Simulation summary

compound	symmetry	method	result
monoclinic ordered Na1.5Li0.5NpTe3	C2/m	r2SCAN+rVV10	total magnetic moment per atom 0.50 μB/atom
tetragonal Ti2Pd9Sb	P4/mmm	r²SCAN	ΔHf -0.56 eV per atom
monoclinic KBeInF4	P21/m	HSE	theoretical bandgap energy 1.75 eV
ZrCoNiAl	F-43m	r²SCAN	Bader partial charge averaged over Zr sites 1.47 e; Bader partial charge averaged over Co sites -1.22 e; Bader partial charge averaged over Ni sites -1.39 e; Bader partial charge averaged over Al sites 1.13 e